According to CHGNet 0.3.0 (machine-learned potential), HfWO$_5$ (I4mm) (pressure: 3 GPa) has an average volume per atom of 19 Å3/atom. According to CHGNet 0.3.0 (machine-learned potential), CoNi2Si6 (Immm) (+0.75% biaxial strain in the (001) plane) has an average volume per atom of 13 Å3/atom.